At the HISS level, CaH₂S₂ in P3̄m1, #164 shows a theoretical band gap of 5.07 eV.

At the HSE06 hybrid DFT level, MgCdSe₂ in Amm2, #38 (-0.5% (100) biaxial strain) shows a theoretical direct band gap of 2.365 eV, a median photon energy of the optical transitions of 6.717 eV, a strain energy of 0.260 meV per atom and a mean in-plane stress σ∥ (positive = tensile) of -0.188 GPa.

At the HSE06 hybrid DFT level, LaTiSbO₆ in P312, #149 shows a theoretical direct band gap of 4.797 eV.

At the r2SCAN meta-GGA level, Y2ZnN in Cmcm (on the lattice of In2ZnN) shows an average DOS within approximately ±0.2 eV of the Fermi level of 0.448 states/eV per atom.

At the EV93 level, NiIr₂Se₄ in C2/m, #12 (-0.8% [001] uniaxial strain) shows an average DOS within approximately ±0.2 eV of the Fermi level of 0.761 states/eV per atom.

At the vdW-DF2 level, Li₃NbO₄ in I4/mmm, #139 shows a second-order elastic constant C33 of 75.57 GPa, a second-order elastic constant C44 of 91.83 GPa, a Poisson's ratio from the Hill-averaged bulk and shear moduli of 0.168, a vL (polycrystal) of 7.249 km/s, a transverse sound velocity vt of the polycrystalline aggregate of 4.580 km/s and an elastic Debye temperature θD of 701.6 K.

According to HSE06 hybrid DFT, SrRhGaO₆ in P312, #149 (remark: doubtful: it includes the strain energy of another functional's geometry) has a formation energy from the elements of -1.18 eV/atom.

In experiments on Bi (R-3m), the refractive index is 1.9 (at 589.3 nm, polarization of reflected light). According to MS1, Bi in Pnma, #62 (remark: doubtful) has a reflectance (589 nm) of 98.06 %, a RI at 589 nm of 0.144, an Im(ñ) at 589 nm of 5.318, a RI at 193 nm of 1.756 and an Im(ñ) at 193 nm of 2.249.

According to PET-OMat-S (machine-learned potential), ScZn2Ga in Cmcm has a minimum optical phonon frequency ω_min at the Γ point (imaginary modes negative) of 78.25 cm-1.

According to DFT (PBEsol), ScGaAl₂O₆ in P3̄m1, #164 (in the unit cell of ScInAl₂O₆) (remark: doubtful) has a direction-averaged hole mass mh (harmonic mean) of 1.409 m_e.

According to PET-MAD-S 1.6+D3(BJ) (machine-learned potential), RbAu2As in Cmcm has a minimum optical phonon frequency ω_min at the Γ point (imaginary modes negative) of 14.89 cm-1.

According to RPA@r²SCAN, Ti₄Mn in I4/m, #87 has a formation energy from the elements of -0.08 eV/atom.